1. gaseous PbMe2, name: dimethyllead: binary-encounter-Bethe (BEB) theory on Hartree-Fock orbitals with an ωB97M-V threshold (remark: not checked against measurements; too low, as an outer core shell is left out) σ_ion (total, electron impact, 8 eV) 0.00240 Å², σ_ion (total, electron impact, 10 eV) 0.710 Å², σ_ion (total, electron impact, 12 eV) 1.64 Å², σ_ion (total, electron impact, 15 eV) 2.89 Å², σ_ion (total, electron impact, 20 eV) 5.51 Å², σ_ion (total, electron impact, 30 eV) 8.72 Å²